crystal & system & theory & remark & ⁶⁷Zn quadrupolar coupling constant C_Q [MHz] \\
\hline
reduced-density amorphous InGaZnO4 (ρ = 5.24 g cm⁻³) & Zn atom (bonded to 4 O at 1.94 to 2.00 Å), non-defective cell, melt-quench realization 7 & HSE06 on r²SCAN geometries & such values missed their lab check; a learned potential made the glass & -10.6 \\